In2GaAlN4 in I-42m was studied in PBE, where its average electron effective mass equals 0.10 m_e.

beta-SnTe ((001) plane strained biaxially by -1%) was studied in PET-OMat-S (machine-learned potential), where its strain-induced change in total energy equals 2.372 meV atom⁻¹ and its direction-averaged in-plane stress σ_ip (positive for tension) equals -1.185 GPa.